1. SiHI2 adsorbed on Ru/Si-terminated CsCl-type RuSi(110) precovered with 10.3 Si per nm², 0.97 nm² cell: RPBE//rev-vdW-DF2 (remark: the same calculation in rev-vdW-DF2 missed its lab check on clean surfaces) formation energy referenced to gas-phase HI, SiH4 and H2 -1.46 eV, ΔΔE_ads vs. clean surface (positive = weaker binding) 0.70 eV
2. SiH2F2 bound to the Si-terminated (210) face of HfSi (unit cell with b < c < a): rev-vdW-DF2 (remark: some starts fell apart, so it may be short-lived) change in zero-point energy upon adsorption 0.01 eV, adsorbate net charge from Bader charge analysis -0.72 e, work function change upon adsorption at one adsorbate per 1.07 nm² 0.68 eV, top harmonic vibrational frequency of the adsorbed species 1546 1/cm
3. AlAs (F-43m) at 6.25% Si occupancy of the As site (1.4×10²¹ Si atoms per cm³), periodic array of neutral dopants, at the undoped r2SCAN lattice, no spin-orbit coupling: HSE06 on r2SCAN geometries (remark: not checked against measurements; the mass is rough, as the band is strongly mixed) doped-to-undoped band velocity ratio at the Fermi surface, corrected for supercell band folding 1.04
4. non-crystalline Ga-Zn oxide of metal composition Ga:Zn = 5:1, O atom (bonded to 1 Ga and 2 Zn; 3.15 Å from the defect) at interstitial H (charge +1; as a hydroxyl; nearest metals Ga at 2.4 Å, Ga at 2.4 Å, Ga at 2.5 Å, Ga at 2.9 Å and Zn at 3.1 Å): LAK on r2SCAN geometries (remark: such values missed their lab check; a learned potential made the glass) ¹⁷O quadrupolar coupling constant C_Q 4.49 MHz
5. outward S diffusion at the mixed Si/Ti-terminated (131) surface of C54-TiSi2, axes a < b < c, 1.4 S atoms/nm², from its most stable site 2.15 to 4.3 Å deep to that on the surface: rev-vdW-DF2 (remark: not checked against measurements; a host atom moved far off its site; metastable, as a structure with a displaced host atom lies over 1 eV lower; a lower minimum on the inner side makes the barrier from there higher; the saddle leads to a state with a displaced host atom; not the effective barrier, as the route passes a lower minimum that would trap the atom) energy of the saddle point relative to the starting site, without zero-point energy 0.26 eV
6. S at the Σ = 9 (114)[1-10] symmetric tilt grain boundary in bcc W, interstitial, 2.35 solute atoms per nm²: r²SCAN d_min(S-W) 2.33 angstrom, sulfur solute charge by Bader partitioning -1.19 e, GB expansion along the plane normal, referenced to the clean GB 0.19 angstrom
7. subsurface N (interstitial) at stepped Ir(211), the most weakly bound atom of an adsorbed layer of 9.6 N atoms/nm² (7 per cell), with the others left on the surface, most stable site 2.15 to 4.3 Å deep: rev-vdW-DF2 largest N-induced displacement of a host atom (all N atoms in the cell combined) 1.06 angstrom, lattice distortion energy of the host per cell, induced by all N atoms together 4.46 eV
8. o-Hf0.5Zr0.5O2 (Pca2_1) anion-doped with S on 6.25% of the anion sublattice, stress-free, one quasi-random Hf16Zr16O60S4 cell, lowest unconstrained path found for polarization reversal in 32 formula units: DFT-LDA (remark: not checked against measurements; the path passes a structure below both polar states) ferroelectric switching barrier 19.7 meV per formula unit